First-principles data

1. InAlPSb (R3m), +2% biaxial strain in the (0001) plane: r²SCAN unit-cell edge length a 4.362 angstrom, cell parameter along the c axis 20.61 angstrom, crystallographic density Dx 4.319 g cm⁻³, mean NN distance 2.508 angstrom, min. P–1NN distance 2.360 angstrom, d_max from P to its first coordination shell 2.638 angstrom
2. hafnium tin oxide HfSn3O8 (Cmmm): PBE unit-cell edge length a 6.836 angstrom, cell parameter along the b axis 6.856 angstrom, cell parameter along the c axis 6.482 angstrom, crystallographic density Dx 7.243 g cm⁻³, mean NN distance 2.091 angstrom, min. Sn–1NN distance 2.091 angstrom
3. WC-type NbN (P-6m2), +0.75% biaxial strain in the (0001) plane: PBEsol unit-cell edge length a 2.956 angstrom, cell parameter along the c axis 2.848 angstrom, crystallographic density Dx 8.241 g cm⁻³, mean NN distance 2.222 angstrom, min. Nb–1NN distance 2.222 angstrom, d_max from Nb to its first coordination shell 2.222 angstrom [lab value: unstrained NbN (WC type, P-6m2): a = 2.95, c = 2.772 Å (N-deficient, NbN0.80-NbN0.90); unstrained NbN (fcc, Fm-3m): density = 8.4 g/cm³ (298 K)]
4. ZrHf2SiO8 (I-4m2), +1.5% biaxial strain in the (001) plane: PBEsol unit-cell edge length a 6.824 angstrom, cell parameter along the c axis 6.322 angstrom, crystallographic density Dx 6.817 g cm⁻³, mean NN distance 1.851 angstrom, min. O–1NN distance 1.660 angstrom, out-of-plane strain ε⊥ for the (001) orientation -0.947 %
5. ruthenium cobalt nickel silicide RuCo2NiSi8 (R3m), +1.5% biaxial strain in the (0001) plane: PBE unit-cell edge length a 3.865 angstrom, cell parameter along the c axis 38.20 angstrom, crystallographic density Dx 5.062 g cm⁻³, mean NN distance 2.328 angstrom, min. Ru–1NN distance 2.415 angstrom, d_max from Ru to its first coordination shell 2.540 angstrom
6. potassium sodium iodide KNaI2 (R-3m), +3% biaxial strain in the (0001) plane: PBEsol unit-cell edge length a 4.855 angstrom, cell parameter along the c axis 22.67 angstrom, crystallographic density Dx 3.400 g cm⁻³, mean NN distance 3.333 angstrom, min. Na–1NN distance 3.282 angstrom, d_max from Na to its first coordination shell 3.282 angstrom
7. AuAg3In intermetallic (R3m): r²SCAN unit-cell edge length a 3.023 angstrom, cell parameter along the c axis 35.31 angstrom, crystallographic density Dx 11.33 g cm⁻³, mean NN distance 2.900 angstrom, min. Ag–1NN distance 2.868 angstrom, d_max from Ag to its first coordination shell 3.023 angstrom
8. AlSb (F-43m), -1.2% biaxial strain in the (111) plane: PBEsol unit-cell edge length a 6.134 angstrom, crystallographic density Dx 4.283 g cm⁻³, mean NN distance 2.652 angstrom, min. Al–1NN distance 2.652 angstrom, d_max from Al to its first coordination shell 2.668 angstrom, out-of-plane strain ε⊥ for the (111) orientation 0.699 % [lab value: unstrained AlSb (F-43m): a = 6.13 Å (single crystal, 300 K); unstrained AlSb (cubic, F-43m): density = 4.26 g/cm³ (298 K)]